Calculated properties

Calculations on Au2In2Sb [P-3m1] with DFT (PBEsol) (remark: without LO-TO splitting) yield a top optical phonon of 137 cm-1. With HSE12s+SOC, we obtain for Ba4Mg2BiAsSb2 [#6] (remark: without LO-TO splitting) a top optical phonon of 265 cm-1. Calculations on MgSm2Y [#99] with SevenNet-l3i5 (machine-learned potential) (remark: without LO-TO splitting) yield a top optical phonon of 175 cm-1. Calculations on B4P3Sb [P3m1] (+1% uniaxial strain along [1-100], other dimensions held) with GFN1-xTB (tight binding) (remark: without LO-TO splitting) yield a top optical phonon of 774 cm-1.